r2SCAN meta-GGA run on WMg₆O₈ (Cmmm) finished: computed Kane parameter Ep for the transition across the lowest direct bandgap = 0.00 eV